Computed values

r²SCAN gives V3Cr3Si2 [R32] (remark: metallic, and in good metals electrons carry most of the heat) a bulk over shear modulus of 1.58, a longitudinal sound speed of 8.33 km/s, a transverse sound speed of 4.88 km/s, a mean sound speed of 5.41 km/s, a Debye temperature of 705 K and a minimum lattice thermal conductivity of 1.9 W/(m K). r²SCAN gives CrMnAl4 [P4/mmm, tetragonal] a field gradient Vzz (Cr) of -0.04 ×10²¹ V/m², a field gradient's asymmetry (Cr) of 0.00, a quadrupole coupling size (Cr) of 0.161 MHz, a highest NQR line (Cr) of 0.081 MHz and a field gradient Vzz (Mn) of 0.03 ×10²¹ V/m². HSE06 gives Mn2SnCl6 [P-31m, trigonal] a calculated band gap of 4.07 eV. r²SCAN gives Li5Hf2F13 [C2/m] an energy above hull of 69 meV/atom, a cohesive energy of 5.19 eV/atom, a density of 4.69 g/cm³ and a formation energy with spin-orbit coupling of -3.589 eV/atom. r²SCAN predicts that ScTa3C4 [Cmmm] has a states at Fermi level with spin-orbit coupling of 0.26 per eV per atom and a cohesive energy with spin-orbit coupling of 7.93 eV/atom. r²SCAN gives IrPtP [F-43m, cubic] a volume of 14.8 Å³ per atom. r2SCAN+rVV10 predicts that ordered In0.5Al0.5Sb [I-42d, tetragonal] has an electrons per atom (filled shells, In 5s) of 1.1, a band centre from the valence band top (filled shells, In 5s) of -5.83 eV, an electrons per atom (filled shells, In 5p) of 1.8, an electrons per atom (filled shells, Al 3p) of 1.9, an electrons per atom (filled shells, Sb 5s) of 1.4 and a band centre from the valence band top (filled shells, Sb 5s) of -9.39 eV. r2SCAN+U predicts that SrCa3Mn3TiO12 [Amm2, orthorhombic] has a mean Bader basin volume (Sr) of 14.7 Å³, a mean Bader basin volume (Ca) of 11.6 Å³, a mean Bader basin volume (Mn) of 6.3 Å³, a mean Bader basin volume (Ti) of 6.3 Å³ and a mean Bader basin volume (O) of 11.7 Å³. r²SCAN gives Zr6PtSn2 [P-62m, hexagonal] a unscreened plasma energy of free electrons of 3.66 eV, a least unscreened plasma energy over polarisations of 2.23 eV, a lowest plasmon of 15.54 eV, a plasmonic quality −ε1/ε2 at 633 nm of 0.01, a sunlight absorbed by an opaque piece of 44 % and a daylight through a 10 nm film of 27 %. r²SCAN predicts that Ca5Au6Zn [Immm, orthorhombic] has a states at the Fermi level of 0.52 per eV per atom. r²SCAN predicts that Li5PSe4F2 [Amm2, orthorhombic] has a mean Bader charge (Li) of 0.90 e, a mean Bader charge (P) of 0.54 e, a mean Bader charge (Se) of -0.80 e and a mean Bader charge (F) of -0.94 e. r2SCAN+rVV10 gives SnGe2Br6 [P-3m1, trigonal] a mean Bader basin volume (Sn) of 22.5 Å³, a mean Bader basin volume (Ge) of 17.9 Å³ and a mean Bader basin volume (Br) of 36.0 Å³.